Relaxed structures from a DFT study of these cases:
- La on Si's site with added H near the interface of nitrided SiO2 on the polar faces of 4H-SiC
- La on Si's site near the interface of nitrided SiO2 on the polar faces of 4H-SiC

They can include metastable forms and reference structures, such as a clean host or a free molecule. Learned potentials proposed many of the starting structures, and made any amorphous part.

A periodic cell (C83H3LaN13O62Si121, charge +3), relaxed in r2SCAN:
283
Lattice="11.0972 0 0 -0.4268 11.089 0 -0.4669 -0.38 26.8402" pbc="T T T"
C 7.977 0.715 0.52
C 3.264 7.278 0.647
C 0.213 7.943 0.646
C 2.01 2.068 0.705
C 6.32 6.524 0.731
C 10.117 2.952 0.776
C 1.202 5.06 0.845
N 4.993 1.389 0.905
N 8.372 8.799 0.875
N 5.395 9.584 0.85
N 2.442 10.268 0.93
N 10.534 10.983 0.884
N 7.078 3.621 0.95
N 4.176 4.289 0.961
N 9.233 5.839 0.992
Si 7.097 10.03 1.22
Si 1.564 0.344 1.335
Si 9.713 1.153 1.277
Si 6.67 1.913 1.315
Si 3.741 2.593 1.336
Si 5.02 7.885 1.262
Si 1.988 8.59 1.315
Si 10.038 9.313 1.27
Si 4.132 10.78 1.337
Si 0.749 3.335 1.403
Si 8.761 4.144 1.399
Si 5.823 4.781 1.412
Si 2.928 5.507 1.407
Si -0.17 6.247 1.439
Si 8.043 7.094 1.386
C 1.569 0.386 3.232
C 9.675 1.142 3.19
C 6.7 1.866 3.214
C 3.703 2.599 3.241
C 4.978 7.781 3.174
C 1.989 8.501 3.204
C 10.121 9.242 3.189
C 7.119 10.037 3.161
C 4.134 10.745 3.232
C 0.733 3.343 3.276
C 8.816 4.099 3.273
C 5.842 4.84 3.282
C 2.87 5.571 3.277
C -0.132 6.295 3.292
C 7.962 7.066 3.263
Si 6.688 8.314 3.842
Si 3.703 9.026 3.849
Si 8.821 10.503 3.818
Si 6.268 0.157 3.853
Si 3.275 0.882 3.87
Si 0.287 1.616 3.861
Si 8.391 2.368 3.859
Si 5.417 3.1 3.871
Si 2.441 3.837 3.89
Si 10.529 4.57 3.894
Si 7.542 5.336 3.899
Si 4.568 6.071 3.887
Si 1.577 6.79 3.885
Si 9.678 7.543 3.881
Si 0.709 9.758 3.853
C 8.824 10.485 5.727
C 6.271 0.148 5.758
C 3.28 0.88 5.77
C 0.288 1.614 5.758
C 8.397 2.364 5.754
C 5.429 3.104 5.76
C 2.438 3.842 5.776
C 10.53 4.58 5.774
C 7.543 5.333 5.784
C 4.567 6.072 5.781
C 1.574 6.793 5.778
C 9.673 7.536 5.767
C 6.68 8.29 5.756
C 3.701 9.012 5.756
C 0.717 9.741 5.755
Si 1.574 0.378 6.38
Si 9.672 1.123 6.357
Si 6.698 1.869 6.394
Si 3.732 2.611 6.373
Si 0.721 3.349 6.369
Si 8.82 4.092 6.385
Si 5.843 4.83 6.403
Si 2.865 5.566 6.401
Si -0.139 6.304 6.391
Si 7.966 7.052 6.399
Si 4.983 7.789 6.406
Si 1.998 8.511 6.396
Si 10.102 9.252 6.375
Si 7.117 10.004 6.387
Si 4.14 10.738 6.387
C 9.661 1.124 8.23
C 3.745 2.619 8.244
C 0.709 3.359 8.243
C 1.571 0.377 8.29
C 6.692 1.874 8.293
C 8.813 4.098 8.265
C 5.837 4.832 8.3
C 2.863 5.566 8.293
C -0.146 6.314 8.279
C 7.966 7.052 8.298
C 4.978 7.788 8.307
C 1.992 8.506 8.29
C 10.1 9.25 8.26
C 7.117 10.003 8.292
C 4.145 10.741 8.282
Si 2.038 2.135 8.807
Si 10.085 2.846 8.839
Si 10.925 -0.113 8.865
Si 7.969 0.638 8.916
Si 4.987 1.375 8.921
Si 7.12 3.602 8.924
Si 4.139 4.333 8.933
Si 1.15 5.097 8.885
Si 9.254 5.812 8.92
Si 6.261 6.553 8.936
Si 0.281 8.029 8.926
Si 8.399 8.773 8.923
Si 5.412 9.502 8.944
Si 2.451 10.216 8.92
Si 3.277 7.284 8.951
C 2.099 2.315 10.602
C 10.08 2.844 10.704
C 10.321 10.935 10.694
C 7.939 0.647 10.828
C 4.974 1.374 10.84
C 7.128 3.606 10.827
C 1.145 5.133 10.775
C 9.258 5.809 10.829
C 6.261 6.556 10.838
C 0.271 8.03 10.847
C 8.385 8.769 10.832
C 2.575 10.086 10.762
C 4.152 4.353 10.86
C 3.277 7.258 10.87
C 5.423 9.486 10.861
Si 0.7 3.376 11.178
Si 9.64 1.166 11.418
Si 8.85 4.077 11.437
Si 6.678 1.893 11.459
Si 3.731 2.636 11.483
Si 5.868 4.837 11.492
Si 2.834 5.544 11.509
Si -0.146 6.3 11.496
Si 7.973 7.043 11.453
Si 4.976 7.758 11.515
Si 1.978 8.474 11.505
Si 10.085 9.254 11.474
Si 7.115 10.012 11.478
Si 4.16 10.734 11.5
La 1.513 0.494 11.934
C 0.752 3.224 12.93
C 9.755 1.166 13.341
C 6.685 1.892 13.328
C 7.994 7.066 13.316
C 3.659 2.588 13.441
C 8.901 4.055 13.355
C 5.895 4.838 13.396
C 2.815 5.516 13.436
C -0.133 6.256 13.437
C 4.958 7.734 13.434
C 1.945 8.527 13.41
C 10.139 9.333 13.415
C 7.107 10.02 13.365
C 4.093 10.738 13.43
Si 8.414 2.364 13.937
Si 2.21 3.763 13.933
Si -0.386 4.404 13.901
Si 7.653 5.334 13.943
Si 6.265 0.178 14.003
Si 5.441 3.139 14.036
Si 9.671 7.582 13.995
Si 6.692 8.27 14
Si 3.671 8.981 13.988
Si 8.81 10.553 13.972
Si 4.548 5.971 14.078
Si 1.549 6.729 14.121
Si 0.294 1.894 14.199
C 1.544 0.458 14.299
Si 3.37 0.914 14.3
Si 0.696 9.7 14.311
C 0.704 3.457 15.26
H 6.707 8.265 15.479
O 8.471 2.19 15.57
O 7.927 5.436 15.552
O 3.464 8.898 15.606
O 8.633 10.738 15.607
N 6.396 0.434 15.735
O 4.542 5.683 15.707
N 9.502 7.746 15.703
N 5.472 3.148 15.783
O 3.796 1.018 15.856
N 1.614 6.722 15.895
N 0.74 9.299 15.987
Si 8.02 0.758 16.24
H 0.689 3.491 16.347
Si 5.239 1.533 16.422
Si 2.164 8.323 16.399
Si 8.965 6.286 16.464
O 10.326 5.395 16.715
Si 5.026 4.525 16.772
Si 10.442 8.691 16.823
Si 0.587 6.173 17.231
O 8.001 0.89 17.809
O 3.912 3.92 17.819
O 6.116 5.206 17.752
O 8.222 6.768 17.776
O -0.002 7.583 17.81
O 2.664 8.228 17.898
O 9.718 9.631 17.905
O 5.127 1.629 18.028
O 1.156 5.569 18.638
Si 6.874 6.375 18.573
O 5.968 7.708 18.699
O 0.322 0.604 18.806
Si 4.05 2.613 18.796
O 2.618 1.885 18.91
Si 7.652 0.416 19.32
O 2.071 10.323 19.289
O 6.066 10.362 19.335
Si 10.024 10.464 19.263
Si 2.509 8.775 19.408
Si 1.78 0.668 19.528
O 9.04 -0.185 19.848
Si 5.569 8.862 19.769
O 7.438 5.837 19.974
O 10.155 6.206 20.144
Si 0.695 6.319 20.056
O 1.466 7.768 20.141
O 3.983 8.79 20.055
O 7.406 1.765 20.163
O 4.588 2.912 20.273
O -0.358 9.783 20.58
Si 8.811 5.535 20.785
O 8.926 3.911 20.896
O 1.503 0.806 21.132
O 6.292 8.458 21.148
Si 7.92 2.73 21.374
O 1.204 5.575 21.408
Si 5.123 2.654 21.774
Si 0.244 10.666 21.826
O 6.551 3.399 21.95
O 5.402 1.093 22.138
O 8.588 6.169 22.247
O 7.617 10.445 22.186
O 8.664 1.857 22.522
Si 6.624 9.225 22.514
O 10.566 0.089 22.754
O 3.992 3.146 22.802
O 1.272 9.889 22.812
Si 9.009 0.35 23.002
Si 1.305 5.766 23
O 5.299 9.817 23.219
O 2.362 6.919 23.424
Si 5.271 0.244 23.509
Si 7.731 6.642 23.505
O 7.329 8.191 23.495
O 1.827 4.385 23.628
O 6.402 5.726 23.67
O -0.086 6.154 23.723
O 3.72 0.223 23.895
Si 3.192 3.674 24.082
Si 2.034 10.36 24.165
O 8.672 0.039 24.58
O 6.15 0.868 24.747
O 4.584 7.329 24.733
O 4.204 4.696 24.833
Si 5.301 5.874 24.823
O 8.638 6.561 24.831
Si 2.988 7.538 24.762
O 2.55 9.056 24.958
O 1.496 0.131 25.132
O 2.665 2.534 25.105
Si 10.127 6.06 25.063
O -0.055 2.175 25.192
O 8.254 2.398 25.338
Si 7.607 0.883 25.473
O 9.988 4.489 25.458
Si 1.417 1.658 25.663
Si 9.728 2.925 25.788
O 2.511 6.697 26.11
O -0.269 7.175 26.101
O 6.148 5.897 26.206
H 0.784 4.676 26.595

A periodic cell (C83H3LaN13O62Si121, charge +4, net moment 1 μB), relaxed in r2SCAN:
283
Lattice="11.0972 0 0 -0.4268 11.089 0 -0.4669 -0.38 26.8402" pbc="T T T"
C 7.972 0.723 0.533
C 3.249 7.263 0.631
C 0.217 7.934 0.632
C 2.004 2.074 0.719
C 6.301 6.529 0.732
C 10.11 2.959 0.787
N 4.986 1.4 0.919
C 1.192 5.058 0.857
N 8.369 8.807 0.879
N 5.385 9.596 0.86
N 2.437 10.281 0.941
N 10.53 10.992 0.897
N 7.072 3.631 0.961
N 4.167 4.29 0.973
N 9.223 5.846 0.993
Si 7.093 10.042 1.228
Si 9.707 1.163 1.292
Si 6.663 1.925 1.329
Si 5.015 7.903 1.272
Si 1.984 8.61 1.321
Si 10.034 9.324 1.275
Si 1.557 0.356 1.355
Si 3.731 2.598 1.355
Si 0.74 3.337 1.42
Si 8.754 4.152 1.409
Si 5.812 4.784 1.426
Si 2.916 5.498 1.421
Si -0.18 6.245 1.444
Si 8.034 7.104 1.388
Si 4.125 10.796 1.352
C 9.668 1.157 3.208
C 6.687 1.883 3.231
C 4.965 7.793 3.178
C 1.98 8.513 3.208
C 10.116 9.253 3.195
C 7.11 10.051 3.166
C 4.123 10.761 3.248
C 1.56 0.4 3.252
C 3.689 2.609 3.264
C 0.724 3.351 3.296
C 8.81 4.112 3.285
C 5.829 4.846 3.297
C 2.86 5.577 3.289
C -0.14 6.304 3.297
C 7.952 7.077 3.262
Si 6.681 8.325 3.836
Si 3.697 9.037 3.849
Si 8.816 10.513 3.818
Si 6.262 0.17 3.857
Si 3.264 0.894 3.892
Si 0.282 1.626 3.881
Si 8.381 2.381 3.866
Si 5.397 3.108 3.894
Si 2.43 3.843 3.911
Si 10.524 4.578 3.906
Si 7.531 5.347 3.901
Si 4.559 6.08 3.89
Si 1.57 6.799 3.883
Si 9.669 7.552 3.875
Si 0.706 9.77 3.86
C 8.817 10.507 5.732
C 6.264 0.169 5.764
C 3.265 0.897 5.807
C 0.282 1.633 5.794
C 8.381 2.387 5.765
C 5.393 3.116 5.802
C 2.422 3.855 5.81
C 10.525 4.594 5.798
C 7.528 5.35 5.787
C 4.556 6.089 5.788
C 1.565 6.81 5.779
C 9.663 7.554 5.763
C 6.673 8.31 5.751
C 3.694 9.031 5.758
C 0.711 9.767 5.775
Si 1.563 0.403 6.413
Si 9.654 1.148 6.352
Si 6.681 1.892 6.398
Si 3.689 2.621 6.432
Si 0.71 3.366 6.403
Si 8.803 4.117 6.379
Si 5.826 4.848 6.406
Si 2.854 5.586 6.4
Si -0.152 6.331 6.38
Si 7.953 7.073 6.385
Si 4.977 7.811 6.393
Si 1.991 8.529 6.38
Si 10.091 9.272 6.359
Si 7.11 10.026 6.374
Si 4.138 10.757 6.38
C 9.642 1.161 8.235
C 6.676 1.902 8.303
C 0.695 3.384 8.317
C 8.795 4.134 8.264
C 5.824 4.849 8.307
C 2.858 5.585 8.3
C -0.158 6.352 8.273
C 7.956 7.074 8.291
C 4.981 7.81 8.298
C 1.993 8.522 8.28
C 10.09 9.269 8.25
C 7.116 10.027 8.284
C 4.155 10.761 8.281
C 1.561 0.404 8.395
C 3.678 2.621 8.358
Si 10.884 -0.095 8.835
Si 10.043 2.89 8.832
Si 7.95 0.665 8.904
Si 4.982 1.392 8.94
Si 7.111 3.63 8.927
Si 1.134 5.158 8.871
Si 9.242 5.847 8.906
Si 6.254 6.574 8.923
Si 3.285 7.303 8.922
Si 0.278 8.065 8.906
Si 8.388 8.795 8.9
Si 5.422 9.522 8.929
Si 2.474 10.221 8.875
Si 1.966 2.164 8.988
Si 4.132 4.352 8.951
C 10.032 2.912 10.711
C 2.755 9.971 10.719
C 10.162 10.936 10.658
C 7.944 0.676 10.815
C 7.141 3.644 10.846
C 1.126 5.245 10.773
C 9.26 5.861 10.829
C 6.272 6.574 10.826
C 3.312 7.258 10.837
C 0.286 8.105 10.847
C 8.379 8.786 10.812
C 5.009 1.385 10.853
C 2.064 2.376 10.938
C 4.18 4.367 10.862
C 5.46 9.496 10.854
Si 0.581 3.565 11.089
Si 9.621 1.229 11.419
Si 7.96 7.075 11.426
Si 6.711 1.927 11.469
Si 3.817 2.66 11.521
Si 8.845 4.152 11.467
Si 5.871 4.869 11.474
Si 2.868 5.561 11.458
Si -0.163 6.374 11.499
Si 5.003 7.769 11.498
Si 2.026 8.412 11.502
Si 10.04 9.25 11.473
Si 7.14 10.036 11.466
Si 4.258 10.752 11.526
La 1.536 0.18 11.765
C 1.339 2.711 12.402
C 9.794 1.215 13.294
C 6.766 1.92 13.338
C 7.993 7.111 13.287
C 8.937 4.136 13.43
C 5.903 4.854 13.374
C 2.827 5.511 13.352
C -0.142 6.339 13.449
C 4.973 7.737 13.42
C 1.984 8.528 13.393
C 10.167 9.385 13.397
C 7.148 10.05 13.355
C 4.154 10.743 13.432
C 3.815 2.592 13.456
Si 2.326 3.71 13.674
Si 0.438 1.785 13.877
Si 7.605 5.394 13.902
Si 6.322 0.205 14.006
Si 8.481 2.404 13.962
Si 9.65 7.67 13.959
Si 6.698 8.306 13.985
Si 3.71 8.992 13.975
Si 8.849 10.6 13.955
Si 5.522 3.151 14.057
Si 4.555 5.965 14.056
Si 1.586 6.735 14.051
C 1.62 0.414 14.197
Si 3.396 0.908 14.276
Si 10.52 4.727 14.326
Si 0.743 9.728 14.325
C 0.746 3.439 14.753
O 7.793 5.514 15.524
H 6.695 8.301 15.463
O 8.555 2.216 15.591
O 3.48 8.892 15.592
O 8.699 10.771 15.591
N 6.462 0.451 15.733
O 4.522 5.648 15.679
N 9.403 7.809 15.664
O 3.853 1.021 15.831
N 5.549 3.154 15.799
H 0.841 3.344 15.838
N 1.676 6.658 15.818
N 0.74 9.208 15.973
O 10.345 5.333 16.135
Si 8.081 0.778 16.247
Si 2.183 8.275 16.348
Si 5.286 1.533 16.415
Si 8.895 6.333 16.36
Si 5.027 4.507 16.765
Si 10.435 8.641 16.793
Si 0.63 6.074 17.069
O -0.148 7.357 17.657
O 8.061 0.877 17.816
O 3.911 3.877 17.799
O 6.094 5.213 17.751
O 8.354 6.54 17.816
O 2.62 8.11 17.85
O 9.775 9.523 17.947
O 5.17 1.613 18.021
O 1.045 5.424 18.504
Si 6.924 6.317 18.579
O 6.124 7.719 18.644
O 0.343 0.528 18.811
Si 4.064 2.567 18.782
O 2.65 1.795 18.875
Si 7.673 0.375 19.313
O 2.089 10.228 19.269
O 6.065 10.342 19.298
Si 10.046 10.397 19.29
Si 2.519 8.679 19.358
Si 1.813 0.588 19.514
Si 5.611 8.828 19.723
O 9.045 -0.269 19.837
O 4.015 8.662 19.948
O 7.419 5.787 20.002
Si 0.66 6.211 19.981
O 1.439 7.655 20.022
O 10.132 6.125 20.107
O 7.425 1.71 20.171
O 4.577 2.877 20.264
O -0.338 9.728 20.61
Si 8.8 5.474 20.799
O 8.925 3.857 20.9
O 1.55 0.739 21.117
O 6.295 8.449 21.124
Si 7.916 2.68 21.386
O 1.194 5.519 21.355
Si 5.113 2.618 21.768
Si 0.264 10.635 21.842
O 6.544 3.36 21.935
O 5.388 1.057 22.133
O 7.642 10.408 22.198
O 8.6 6.125 22.252
O 8.652 1.824 22.544
Si 6.628 9.199 22.502
O 10.582 0.091 22.745
O 3.99 3.116 22.797
O 1.277 9.862 22.84
Si 9.022 0.321 23.02
Si 1.3 5.731 22.957
O 5.303 9.791 23.206
O 2.348 6.893 23.395
Si 5.275 0.215 23.511
Si 7.736 6.608 23.509
O 7.313 8.147 23.476
O 1.828 4.357 23.59
O 6.416 5.681 23.686
O -0.082 6.125 23.699
O 3.731 0.188 23.924
Si 3.186 3.648 24.072
Si 2.035 10.339 24.194
O 8.688 0.021 24.599
O 6.165 0.843 24.738
O 4.569 7.297 24.701
Si 2.977 7.509 24.736
O 4.195 4.673 24.825
Si 5.295 5.847 24.818
O 8.656 6.56 24.828
Si 10.142 6.044 25.049
O 2.532 9.018 24.974
O 2.654 2.521 25.103
O 1.498 0.117 25.154
O -0.061 2.158 25.204
O 8.255 2.388 25.342
Si 7.614 0.871 25.479
O 9.995 4.48 25.459
Si 1.411 1.647 25.676
Si 9.726 2.917 25.798
O 2.519 6.668 26.11
O -0.252 7.172 26.092
O 6.125 5.898 26.212
H 0.777 4.666 26.607

A periodic cell (C83H3LaN13O62Si121, charge +4, net moment 1 μB), relaxed in r2SCAN:
283
Lattice="11.0972 0 0 -0.4268 11.089 0 -0.4669 -0.38 26.8402" pbc="T T T"
C 7.975 0.714 0.523
C 3.254 7.261 0.633
C 0.221 7.929 0.638
C 2.007 2.066 0.707
C 6.311 6.522 0.729
C 10.113 2.95 0.777
C 1.197 5.052 0.846
N 4.991 1.387 0.91
N 8.374 8.796 0.877
N 5.392 9.585 0.852
N 2.442 10.269 0.932
N 10.533 10.981 0.887
N 7.076 3.62 0.954
N 4.172 4.283 0.966
N 9.228 5.837 0.993
Si 7.098 10.032 1.22
Si 1.561 0.345 1.338
Si 9.709 1.152 1.279
Si 6.67 1.911 1.318
Si 3.736 2.587 1.337
Si 5.022 7.893 1.269
Si 1.988 8.602 1.323
Si 10.038 9.316 1.274
Si 4.131 10.781 1.341
Si 0.744 3.329 1.406
Si 8.759 4.141 1.402
Si 5.819 4.776 1.415
Si 2.921 5.493 1.41
Si -0.175 6.237 1.442
Si 8.041 7.094 1.39
C 1.566 0.385 3.236
C 9.672 1.141 3.195
C 6.697 1.866 3.22
C 3.699 2.597 3.247
C 4.973 7.781 3.175
C 1.988 8.5 3.206
C 10.12 9.24 3.191
C 7.116 10.035 3.162
C 4.131 10.744 3.236
C 0.729 3.34 3.28
C 8.814 4.097 3.276
C 5.839 4.837 3.286
C 2.867 5.569 3.277
C -0.133 6.293 3.294
C 7.96 7.065 3.264
Si 6.688 8.311 3.838
Si 3.703 9.022 3.846
Si 0.71 9.753 3.849
Si 8.821 10.498 3.814
Si 6.268 0.153 3.85
Si 3.273 0.878 3.868
Si 0.286 1.611 3.859
Si 8.391 2.364 3.858
Si 5.415 3.097 3.869
Si 2.437 3.834 3.887
Si 10.528 4.566 3.893
Si 7.541 5.333 3.898
Si 4.566 6.069 3.883
Si 1.576 6.787 3.88
Si 9.676 7.539 3.878
C 8.823 10.484 5.729
C 6.269 0.147 5.76
C 3.277 0.879 5.777
C 0.287 1.612 5.764
C 8.395 2.363 5.758
C 5.425 3.104 5.766
C 2.434 3.841 5.779
C 10.528 4.579 5.778
C 7.541 5.332 5.786
C 4.564 6.071 5.781
C 1.572 6.792 5.777
C 9.672 7.535 5.768
C 6.679 8.289 5.755
C 3.699 9.011 5.757
C 0.715 9.74 5.758
Si 9.667 1.123 6.347
Si 1.568 0.376 6.368
Si 6.695 1.869 6.387
Si 3.725 2.611 6.363
Si 0.714 3.35 6.359
Si 8.815 4.093 6.38
Si 5.84 4.833 6.397
Si 2.862 5.568 6.392
Si -0.143 6.307 6.384
Si 7.962 7.053 6.391
Si 4.982 7.79 6.397
Si 1.996 8.51 6.384
Si 10.098 9.252 6.364
Si 7.116 10.004 6.378
Si 4.139 10.737 6.376
C 9.657 1.126 8.232
C 3.746 2.619 8.249
C 0.707 3.361 8.248
C 1.569 0.373 8.311
C 6.691 1.874 8.294
C 8.812 4.098 8.267
C 5.838 4.832 8.3
C 2.863 5.565 8.292
C -0.147 6.314 8.278
C 7.965 7.049 8.297
C 4.98 7.786 8.306
C 1.992 8.502 8.29
C 10.098 9.244 8.261
C 7.116 10.001 8.291
C 4.146 10.739 8.283
Si 10.908 -0.117 8.84
Si 2.031 2.142 8.782
Si 10.077 2.85 8.832
Si 7.962 0.638 8.906
Si 4.988 1.375 8.913
Si 7.118 3.603 8.918
Si 4.141 4.339 8.926
Si 1.148 5.105 8.875
Si 9.251 5.814 8.914
Si 6.261 6.554 8.93
Si 3.28 7.281 8.939
Si 0.278 8.027 8.917
Si 8.393 8.771 8.914
Si 5.414 9.501 8.932
Si 2.454 10.212 8.883
C 2.128 2.401 10.585
C 10.082 2.846 10.704
C 10.239 10.908 10.687
C 7.939 0.644 10.825
C 4.977 1.377 10.841
C 7.129 3.607 10.827
C 1.146 5.147 10.772
C 9.258 5.81 10.829
C 6.263 6.556 10.838
C 0.269 8.031 10.848
C 8.38 8.767 10.828
C 2.626 10.037 10.755
C 4.158 4.363 10.858
C 3.281 7.261 10.865
C 5.422 9.484 10.857
Si 0.687 3.408 11.178
Si 9.622 1.188 11.437
Si 8.848 4.082 11.437
Si 6.685 1.9 11.46
Si 3.766 2.654 11.496
Si 5.876 4.841 11.492
Si 2.838 5.546 11.509
Si -0.151 6.297 11.498
Si 7.971 7.036 11.451
Si 4.982 7.755 11.514
Si 1.971 8.439 11.517
Si 10.072 9.22 11.49
Si 7.118 10.007 11.478
Si 4.198 10.742 11.514
La 1.52 0.511 11.85
C 0.76 3.215 12.922
C 9.755 1.163 13.345
C 6.688 1.891 13.33
C 7.994 7.064 13.315
C 3.663 2.586 13.435
C 8.903 4.053 13.357
C 5.898 4.837 13.398
C 2.817 5.511 13.438
C -0.131 6.251 13.441
C 4.959 7.731 13.433
C 1.95 8.517 13.406
C 10.135 9.326 13.412
C 7.107 10.017 13.365
C 4.1 10.735 13.426
Si 8.412 2.366 13.947
Si 2.215 3.758 13.932
Si -0.388 4.4 13.905
Si 7.655 5.334 13.948
Si 6.274 0.179 14.01
Si 5.452 3.142 14.045
Si 9.667 7.571 14
Si 6.693 8.265 14.003
Si 3.677 8.976 13.987
Si 8.806 10.548 13.978
Si 4.552 5.968 14.083
Si 1.552 6.721 14.128
Si 0.286 1.891 14.18
C 1.55 0.446 14.271
Si 3.392 0.914 14.283
Si 0.694 9.673 14.281
C 0.712 3.439 15.256
H 6.707 8.263 15.482
O 8.473 2.187 15.575
O 7.936 5.437 15.553
O 3.463 8.913 15.601
O 8.631 10.739 15.607
N 6.392 0.435 15.737
O 4.54 5.681 15.709
N 9.501 7.753 15.702
O 3.786 1.014 15.844
N 5.467 3.146 15.787
N 1.618 6.737 15.894
N 0.738 9.315 15.965
Si 8.016 0.757 16.252
H 0.694 3.469 16.343
Si 5.23 1.53 16.427
Si 2.168 8.337 16.401
Si 8.97 6.289 16.47
O 10.339 5.404 16.701
Si 5.027 4.528 16.782
Si 10.437 8.706 16.82
Si 0.593 6.185 17.236
O 6.124 5.212 17.749
O 7.994 0.891 17.816
O 3.914 3.922 17.824
O 8.229 6.77 17.78
O 0.005 7.601 17.799
O 2.661 8.25 17.897
O 9.719 9.647 17.899
O 5.112 1.623 18.029
O 1.159 5.58 18.637
Si 6.88 6.379 18.58
O 5.974 7.712 18.7
O 0.326 0.607 18.806
Si 4.046 2.616 18.807
O 2.612 1.895 18.917
Si 7.651 0.418 19.333
O 2.079 10.334 19.299
O 6.065 10.365 19.341
Si 10.026 10.471 19.267
Si 2.511 8.785 19.416
Si 1.779 0.676 19.539
Si 5.573 8.863 19.775
O 9.042 -0.185 19.85
O 7.444 5.837 19.977
O 10.16 6.208 20.145
Si 0.699 6.323 20.064
O 1.467 7.772 20.139
O 3.986 8.787 20.056
O 7.41 1.77 20.169
O 4.596 2.913 20.277
O -0.354 9.783 20.578
Si 8.816 5.538 20.792
O 8.931 3.916 20.907
O 1.496 0.81 21.14
O 6.295 8.457 21.153
Si 7.925 2.734 21.384
O 1.213 5.573 21.408
Si 5.128 2.655 21.781
Si 0.242 10.664 21.831
O 6.555 3.401 21.958
O 5.402 1.093 22.141
O 7.609 10.452 22.188
O 8.594 6.181 22.25
O 8.669 1.859 22.529
Si 6.622 9.229 22.518
O 10.562 0.08 22.758
O 3.996 3.149 22.808
O 1.273 9.887 22.813
Si 9.007 0.349 23.006
Si 1.313 5.762 23
O 5.293 9.815 23.221
O 2.37 6.918 23.422
Si 5.268 0.243 23.511
Si 7.736 6.652 23.509
O 7.327 8.198 23.504
O 1.832 4.384 23.635
O 6.409 5.731 23.677
O -0.077 6.154 23.723
O 3.718 0.223 23.9
Si 3.196 3.671 24.088
Si 2.03 10.361 24.166
O 8.67 0.039 24.584
O 4.583 7.327 24.75
O 6.146 0.866 24.751
O 4.207 4.696 24.842
Si 5.305 5.872 24.825
O 8.649 6.574 24.835
Si 2.992 7.545 24.753
O 2.543 9.055 24.964
O 1.492 0.13 25.136
O 2.666 2.533 25.113
Si 10.131 6.055 25.056
O -0.056 2.177 25.194
O 8.25 2.399 25.341
Si 7.604 0.883 25.473
O 9.986 4.489 25.46
Si 1.415 1.657 25.663
Si 9.725 2.923 25.788
O 2.512 6.694 26.113
O -0.255 7.179 26.101
O 6.151 5.897 26.212
H 0.778 4.665 26.596
